| formula | system | theory | remark | result |
|---|---|---|---|---|
| amorphous In-Ga-O with In:Ga = 2:1 | O atom (bonded to 3 In and 1 Ga at 1.86 to 2.32 Å), defect-free, quenched sample 7 | LAK on r2SCAN geometries | such values missed their lab check; a learned potential made the glass | quadrupole coupling C_Q of ¹⁷O 2.98 MHz |
| amorphous In-Ga-O with In:Ga = 1:1 | O atom (neighbours Ga at 1.87 Å (which has 5 O), Ga at 2.11 Å (3 O), In at 2.23 Å (6 O), In at 2.30 Å (5 O); 2.84 Å from the defect) at an O vacancy holding one H (charge -1; as H on metal; the missing O was bonded to 3 In and 1 Ga; nearest metals Ga at 1.9 Å, In at 2.4 Å, In at 2.6 Å, In at 2.7 Å and In at 3.1 Å) | HSE06 on r2SCAN geometries | such values missed their lab check; a learned potential made the glass; it may ionize in a larger cell; metals trap two of the electrons, and in HSE06 such forms are almost never as stable as charge +1; includes a lasting rearrangement of the glass | quadrupole coupling C_Q of ¹⁷O 2.34 MHz; field-gradient asymmetry η 0.63 |
| amorphous In-Ga-O with In:Ga = 1:5 | O atom (bonded to 3 Ga; 3.96 Å from the defect) at an O vacancy holding one H (charge -1; as H on metal; the missing O was bonded to 1 In and 2 Ga; nearest metals Ga at 1.7 Å, In at 1.8 Å, Ga at 2.2 Å, Ga at 3.2 Å and Ga at 3.3 Å) | LAK on r2SCAN geometries | such values missed their lab check; a learned potential made the glass; metals trap two of the electrons, and in HSE06 such forms are almost never as stable as charge +1 | quadrupole coupling C_Q of ¹⁷O 5.11 MHz |
| amorphous 1:4:1 indium-gallium-zinc oxide | O atom (of a hydroxyl; neighbours Ga at 1.93 Å (which has 4 O), Zn at 1.95 Å (4 O); H at 0.981 Å; 0.98 Å from the defect) at an O vacancy holding two H (charge +2; as one H on metal and a hydroxyl; the missing O was bonded to 2 Ga and 1 Zn; nearest metals Ga at 1.9 Å, Ga at 2.2 Å, Zn at 2.6 Å, Ga at 3.0 Å and Ga at 3.6 Å) | LAK on r2SCAN geometries | such values missed their lab check; a learned potential made the glass; the sign means little, as η is near 1 | quadrupole coupling C_Q of ¹⁷O -5.80 MHz; field-gradient asymmetry η 0.95 |
| amorphous Ga-Zn-O with Ga:Zn = 1:1 | O atom (bonded to 1 Ga and 3 Zn; to 4 Zn without the defect; 2.40 Å from the defect) at an O vacancy (charge +2; the missing O was bonded to 2 Ga and 2 Zn; nearest metals Ga at 1.9 Å, Zn at 2.2 Å, Zn at 2.3 Å, Ga at 3.3 Å and Zn at 3.6 Å) | LAK on r2SCAN geometries | such values missed their lab check; a learned potential made the glass; includes a lasting rearrangement of the glass | quadrupole coupling C_Q of ¹⁷O -4.50 MHz |
| amorphous 2:3:1 indium-gallium-zinc oxide | O atom (bonded to 2 In and 1 Ga; 3.09 Å from the defect) at an O vacancy (charge +2; the missing O was bonded to 2 In and 2 Ga; nearest metals Ga at 2.4 Å, In at 2.5 Å, Ga at 2.6 Å, In at 2.9 Å and In at 3.6 Å) | LAK on r2SCAN geometries | such values missed their lab check; a learned potential made the glass | quadrupole coupling C_Q of ¹⁷O 4.07 MHz |
| amorphous In-Zn-O with In:Zn = 2:1 | O atom (bonded to 4 In; 3.68 Å from the defect) at interstitial H (charge +1; as a hydroxyl; nearest metals Zn at 2.3 Å, Zn at 2.4 Å, In at 2.7 Å, Zn at 2.9 Å and In at 2.9 Å) | HSE06 on r2SCAN geometries | such values missed their lab check; a learned potential made the glass | quadrupole coupling C_Q of ¹⁷O 2.78 MHz |
| amorphous 3:2:1 indium-gallium-zinc oxide | O atom (bonded to 2 In and 1 Zn; to 2 In, 1 Ga and 1 Zn without the defect; 3.51 Å from the defect) at interstitial H (charge +1; as a hydroxyl; nearest metals Ga at 2.5 Å, In at 2.6 Å, In at 2.7 Å, In at 2.8 Å and In at 2.8 Å) | LAK on r2SCAN geometries | such values missed their lab check; a learned potential made the glass | quadrupole coupling C_Q of ¹⁷O 3.83 MHz |
| amorphous In-Ga-O with In:Ga = 1:2 | O atom (bonded to 2 In and 1 Ga at 1.84 to 2.09 Å), defect-free, quenched sample 3 | LAK on r2SCAN geometries | such values missed their lab check; a learned potential made the glass | quadrupole coupling C_Q of ¹⁷O 4.59 MHz |